rev-vdW-DF2//r2SCAN+rVV10 run on bare TiN(100) surface, reaction MoCl5 → MoCl4* + Cl* at a full inhibitor layer of phenylphosphonic acid (bound by PhPO3H2 → PC6H6O3* + ½ H2; 4.5 per nm²), supercell area of 1.78 nm² (remark: not checked against measurements; the top may be a constrained point on the way into the layer) finished: energy of the transition state with respect to the separated reactants = 0.28 eV, shift of the transition-state energy by the inhibitor, inhibited less uninhibited surface, each at its best site = 5.11 eV
HSE06-D3(BJ)//r2SCAN+rVV10 run on bare a-HfO2, reaction Ru(tmm)(CO)3 → Ru(tmm)(CO)2* + CO (Ru(tmm)(CO)3 = tricarbonyl(trimethylenemethane)ruthenium) at a full inhibitor layer of aniline (bound by aniline → C6H6N* + H*; 1.7 per nm²), less one molecule per cell,, supercell area of 1.19 nm² (remark: not checked against measurements; one patch of a glass that a learned potential made; the reference layer relaxed to a lower form) finished: energy of the transition state with respect to the separated reactants = 0.18 eV, barrier height measured from the adsorbed state = 1.32 eV, shift of the transition-state energy by the inhibitor, inhibited less uninhibited surface, each at its best site = -0.05 eV, reaction energy from the separated reactants to the adsorbed products = -0.20 eV, reaction energy from the separated reactants to the separated products = 0.23 eV